Calculated properties

At the r²SCAN level, Ta5VCr2 (I4/mmm) (+1.5% biaxial strain in the (110) plane) shows a calculated band gap of 0.00 eV.
According to HISS, In1 Pu2 Rh2 (P4/mbm, #127) has a calculated band gap of 0.00 eV.